| Crystal | Symmetry | Case | measured | Functional | E_vac − E_VBM [eV] |
|---|---|---|---|---|---|
| (010) Al2GaNa4Si3O12I surface | Cc, monoclinic | - | - | r2SCAN | 5.71 |
| (010) ReCs5O6 surface | C2/m, monoclinic | - | - | r2SCAN+rVV10 | 2.78 |
| AgInAl4Te8 | C2 | (100) surface | - | r2SCAN | 5.51 |
| (01-12) CuLiF2 surface | R-3m, rhombohedral | - | - | r2SCAN | 5.23 |
| (100) In4HgTe3 surface | C2/m, monoclinic | - | - | r2SCAN | 4.81 |
| (10-11) Zn2CaF6 surface | P-31m, trigonal | - | - | r2SCAN | 8.09 |
| (110) NiBF5 surface | C2/c, monoclinic | - | - | r2SCAN | 8.58 |
| (11-20) ZnMg4Se5 surface | R3m, rhombohedral | - | - | r2SCAN+rVV10 | 6.20 |
| (110) zinc-blende InP surface | F-43m, cubic | - | ionisation energy 5.69 eV ((110) face, photothreshold) | r2SCAN | 5.40 |
| (110) zinc-blende AlN surface | - | - | AlN (P63mc): ionisation energy 9.5 eV (air-exposed epitaxial film, unchanged after sputter and anneal, synchrotron ARUPS) | r2SCAN | 5.81 |
| (110) SnAg4Se4 surface | Cmcm, orthorhombic | - | - | r2SCAN+rVV10 | 5.40 |
| forsterite (Mg2SiO4) | Pnma, orthorhombic | (010)-oriented surface | - | r2SCAN | 5.84 |
| Cu2NiO3 | Pmmn | (001) surface | - | r2SCAN+U | 4.28 |
| (221) CaO surface | Pm-3m, cubic | - | - | r2SCAN | 3.99 |
| (10-10) Sn3Mg2O8 surface | P63mc, hexagonal | - | - | r2SCAN+U | 7.09 |
| Ba3CoNb2O9 | P-3m1 | (01-12) surface | - | r2SCAN | 4.19 |
| (0001) CaBa3O4 surface | R-3c, rhombohedral | - | - | r2SCAN | 2.73 |
| (11-20) InHgPSe surface | R3m, rhombohedral | - | - | r2SCAN+rVV10 | 5.53 |
| (0001) CaBa2C6O6N6 surface | R-3, rhombohedral | - | - | r2SCAN | 5.83 |
| (010) ScZnKTe3 surface | Cmcm, orthorhombic | - | - | r2SCAN | 3.17 |
| (0001) GaSiS3 surface | P-31m, trigonal | - | - | r2SCAN+rVV10 | 6.32 |
| Ca2GaSbN4 | Pmn21 | (110) surface | - | r2SCAN | 4.04 |
| tetragonal BaTiO3 | P4mm | (210) surface | - | r2SCAN | 5.61 |
| (010) BeGeAsP surface | Cc, monoclinic | - | - | r2SCAN+rVV10 | 5.41 |